First-principles data

Compound  Space group  Theory  E$_f$ [eV per atom]
titanium tritelluride  No. 11  optPBE-vdW  -0.50